AlTaCSi (R3m), (11-20) surface, 9.1 Å film
functional: r²SCAN
calculated E_g: 0.00 eV

CaSn3SeS3 (P4/mmm)
functional: GGA-PBEsol
K_0: 60 GPa

NbC (F-43m)
functional: GGA-PBEsol
a-axis lattice constant: 4.797 angstrom
crystal density: 6.312 g/cm3
mean NN distance: 2.077 angstrom
smallest interatomic separation: 2.077 angstrom
measured: NbC (cubic, Fm-3m): density 7.82 g/cm³ (theoretical (fully dense))

HZO (P2₁/m, monoclinic), neutral hafnium vacancy (V(Hf)), periodic cell with 24 atoms
functional: revPBE
total magnetization of the cell: 4 Bohr magnetons
maximum atom-resolved spin moment: 0.416 Bohr magnetons

HfSnS₂Se₂ (Pm, monoclinic), titanium at the hafnium position (Ti(Hf)), 1 in every 4 substituted
functional: DFT-LDA
remark: doubtful: it includes the strain energy of another functional's geometry
substitution energy: 0.70 eV

CoNiB₂ (Amm2, orthorhombic)
functional: MACE-MPA-0 (machine-learned potential)
K_0: 253 GPa

rutile (titanium dioxide), (100) facet, 11.5-Å-thick slab
functional: HSEsol
calculated E_g: 3.62 eV
measured: bulk TiO2 (rutile, P42/mnm): band gap 3.1 eV (bulk)

Zr₅Al₂C₃ (C2/m, monoclinic)
functional: r²SCAN+D3(BJ)-ATM
density of states N(E) averaged over approximately E_F ± 0.4 eV: 0.307 states/eV per atom

Al₂GaB₃P₆ (Cm, monoclinic)
functional: GGA-PBE
formation energy: -0.21 eV per atom

In5GaP6 (P31m)
functional: PBE+D3
remark: doubtful: it includes the strain energy of another functional's geometry
enthalpy of mixing ΔH_mix from the P63mc end members GaP and InP: 6.500 meV per atom

Zr₂TiN₃ (I4/mmm, tetragonal), (110) facet, 6.8-Å-thick slab
functional: GGA-PBE
density of states N(E) averaged over approximately E_F ± 0.2 eV: 0.397 states/eV per atom

SnZnTe₂ (R3m, rhombohedral), copper at the zinc position (Cu(Zn)), 1 in every 7 substituted
functional: r²SCAN+D3(BJ)
a-axis lattice constant: 4.258 angstrom
c: 24.64 angstrom
average bond length at the dopant site (4 nearest neighbors): 2.508 angstrom
ΔV_atom/V_atom: -2.101 %

MgSnAs₂, slab cut parallel to the (112̄0) plane, ~9 Å thick, indexed on the ordered crystal's axes, outermost As replaced by P
functional: HSE
E_vac − E_CBM: 4.42 eV

Li4Ag2PbBi (R3m), (11-20) surface, 9.4 Å film
functional: r²SCAN+SOC
electron work function: 3.97 eV

In₈TeSSe₆ (Cm, monoclinic), neutral selenium vacancy (V(Se)) (site 2 of 6), 32-atom simulation cell, with respect to the elemental phases
functional: PBE+D3(BJ)
defect formation energy: 2.40 eV

Al₂SeS (R3m, rhombohedral), neutral aluminum vacancy (V(Al)) (site 1 of 4), 32-atom simulation cell, with respect to the elemental phases
functional: PBE+D3
remark: doubtful: it includes the strain energy of another functional's geometry
defect formation energy: 2.52 eV